formula; symmetry; method; remark; fraction of the bulk semilocal band gap retained at the surface [%]
MgBeTe2; Pna21; derived from a search for surface states (r2SCAN); may differ on a face or cut of like energy; 99
BeSi4O9; Aem2; derived from a search for surface states (r2SCAN); -; 84
ZnInAl4As5Te; Pc; derived from a search for surface states (r2SCAN); -; 91
Mg3Be8Al6Ge2N16; P-3m1; derived from a search for surface states (r2SCAN); -; 100
GaAl2Si2As3; Pmn21; derived from a search for surface states (r2SCAN); -; 78
indium disilicate; C2/m; derived from a search for surface states (r2SCAN); -; 83
AlSiCN; Pmn21; derived from a search for surface states (r2SCAN); may differ on a face or cut of like energy; 100
Ga3AlN4; Cmc21; derived from a search for surface states (r2SCAN); may differ on a face or cut of like energy; 82
orthorhombic zirconium molybdate; -; derived from a search for surface states (r2SCAN); "may differ on a face or cut of like energy; a learned potential puts a cut that couldn't be used 0.09 J/m² lower"; 71
Ga2Ge2O7; P2/m; derived from a search for surface states (r2SCAN); -; 80
SrMg2As2; Pnma; derived from a search for surface states (r2SCAN); may differ on a face or cut of like energy; 90
Sr2(AsO4)Cl; Cmce; derived from a search for surface states (r2SCAN); -; 98
Sr2[B(OH)4](PO4); I-4; derived from a search for surface states (r2SCAN); -; 84
Cu3Ga3Si5P8S4; I-4; derived from a search for surface states (r2SCAN); -; 100
Al4Ge3O12; P21212; derived from a search for surface states (r2SCAN); may differ on a face or cut of like energy; 97
BeTe; F-43m; derived from a search for surface states (r2SCAN+rVV10); -; 85
MgZnAl2GeTe3; Pmc21; derived from a search for surface states (r2SCAN); -; 100
zinc-blende BeSe; F-43m; derived from a search for surface states (r2SCAN); -; 91
Mg2Al2GeTe3; P21; derived from a search for surface states (r2SCAN); -; 97
LaInS2; R-3m; derived from a search for surface states (r2SCAN); -; 95
BaMg3Ga2Ge2O10ClF; P21; derived from a search for surface states (r2SCAN); -; 93
Ag2ZnBe3Al2Te8; P1; derived from a search for surface states (r2SCAN+rVV10); may differ on a face or cut of like energy; 100
zinc blende aluminum antimonide; -; derived from a search for surface states (r2SCAN+rVV10); -; 62
zinc sulphate; Cmcm; derived from a search for surface states (r2SCAN); may differ on a face or cut of like energy; 98